{"compound": "MgZnO2", "space_group": "Pmn21", "system": "-3% uniaxial strain along [010], other dimensions held", "method": "rigid-ion Morse (force field)", "lowest zone-center optical phonon frequency (negative if imaginary) [cm^-1]": 112.9}